Al2MnTe4 (Fmm2, orthorhombic), under biaxial strain of -2.4% in the (001) plane; PBEsol; net spin moment: 0.00 μB per atom
VAsCl (P3m1, trigonal); LDA; net spin moment: 0.00 μB per atom
Mn3FePd3Ni (Imm2); AM05 (remark: not the ground state); net spin moment: 2.01 μB per atom
BaFe2ZrO6 (R3); r2SCAN; net spin moment: 0.00 μB per atom
AlCu5Fe2 (Pbam, orthorhombic); PBE; net spin moment: 0.00 μB per atom
MnFe2Ni9 (Cmmm), at 6 GPa; PBEsol; net spin moment: 1.19 μB per atom
Mn2Cd3Te5 (R-3m, rhombohedral); PBEsol (remark: not the ground state); net spin moment: 0.90 μB per atom
CoCd2MgO4 (P3m1, trigonal); PBEsol+U (remark: not the ground state); net spin moment: 0.37 μB per atom